MgCuO₂ in I4₁/amd, T/K = 600 by DFT (r2SCAN) → lattice thermal conductivity along the a axis within a single 100 nm grain 7.4 W/mK, phonon thermal conductivity in the b direction inside one 100 nm grain 7.4 W/mK, κ_L ∥ c (within one 100 nm grain) 2.1 W/mK
ZnSc₃O in Cmcm by DFT (r2SCAN) → ħω_p,a 3.6 eV, ħω_p,b 0.99 eV, ω_p (E ∥ c) 1.9 eV
Ca₄LuO₁₀B₃ in Cm by DFT (r2SCAN) → highest lattice vibrational frequency 1375 cm^-1, frequency of the uppermost LO branch as q → 0 1370 cm^-1, average phonon frequency 466 cm^-1, Debye temperature from the first moment of the phonon density of states 895 K, maximum phonon gap 278 cm^-1, vibrational zero-point energy 86.7 meV atom⁻¹
Cd₅B₃O₉F in Cm, p-type transport by r2SCAN with spin–orbit coupling (remark: The holes are so heavy that they may hop rather than move in bands, which the calculation assumes) → absolute Seebeck coefficient S(T = 300 K) at doping level N = 1e+18 cm⁻³ 774 μV/K, absolute Seebeck coefficient S(T = 300 K) at doping level N = 1e+19 cm⁻³ 576 μV/K, absolute Seebeck coefficient S(T = 300 K) at doping level N = 1e+20 cm⁻³ 377 μV/K, absolute Seebeck coefficient S(T = 300 K) at doping level N = 1e+21 cm⁻³ 176 μV/K